Calculated properties

Compound & Case & Functional & Remark & Adsorption energy (negative if bound) [eV] \\
\hline
MoI4 adsorbed on Mo(110) with a precoverage of 10.7 CO nm⁻² & 1.12 nm² cell & r2SCAN+rVV10//rev-vdW-DF2 & the same calculation in rev-vdW-DF2 missed its lab check on clean surfaces; an adsorbed state may be short-lived; it may split as it lands; a ligand has nearly left the adsorbed molecule & -1.32 \\